Simulation summary

formula  symmetry  functional  energy of formation [eV/atom]  experimental value
zinc-blende InAs  -  r²SCAN+rVV10  -0.36  formation enthalpy = -58.6 kJ/mol (298 K)
RaSrAs2  P63/mmc  r²SCAN+rVV10  -1.22  -
Cs2AgI5  Pm  r²SCAN+rVV10  -0.96  -
HfAsNBr2  P21/m  r²SCAN+D4  -1.25  -
RbNaNb2S4  P-3m1  DFT (r2SCAN)  -1.38  -
CaPbTe2  P4/mmm  r²SCAN+rVV10  -1.20  -
B1 CsF  -  DFT (r2SCAN)  -2.86  formation enthalpy = -553.5 kJ/mol, or -2.868 eV/atom (cubic, 298 K)
BaTl2Pb2  I4/mmm  DFT (r2SCAN)  -0.31  -